According to r2SCAN, monoclinic Cd₆S₅Te (100) in C2 (slab thickness = 18.9 Å) has an IP of 5.93 eV.
At the r²SCAN+D3(BJ) level, Liᵢ (q = 0) in trigonal Ta₂Sn₃Se₁₀ in P3̄m1 (supercell size: 45 atoms) shows a displacement d_max of the most displaced host atom of 0.147 Å.
According to PBEsol, Mo(Ru) in Heusler NbRu₂Al (1/16 substitution) has a DOS within ~0.4 eV of EF of 0.396 states/eV per atom.
According to MACE-MPA-0 (machine-learned potential), monoclinic Pd₃AuSn in C2/c has a shear modulus (VRH average) of 24.93 GPa, an isotropic Young's modulus in the Voigt–Reuss–Hill (VRH) scheme of 70.34 GPa, a ν (Hill average) of 0.411, a polycrystalline longitudinal sound velocity of 3.629 km s⁻¹, a vt (polycrystal) of 1.413 km s⁻¹ and a Debye temperature ΘD from the average sound velocity of 185.9 K.